Calculated properties

Crystal, System, Theory, Shortest Ge-Ru distance from the solute [Å], Bader charge of the Ge solute [e], Voronoi volume of the Ge solute [Å³]
Ge-doped (10-11)[1-210] symmetric tilt GB in hcp Ru, "most favorable segregation site, 1 solute per 0.66 nm²", r²SCAN, 2.54, 0.17, 13.3